Calculated properties

compound  symmetry  system  theory  result
chalcopyrite AgInSe2  I-42d  +2.4% uniaxial strain along [001], other dimensions held  r²SCAN  median of the optical transition energies 3.977 eV; strain energy 2.868 meV/atom; uniaxial stress (+ tensile, − compressive) 1.408 GPa
Ba2LaAcO4I2  Amm2  -  r²SCAN  median of the optical transition energies 7.752 eV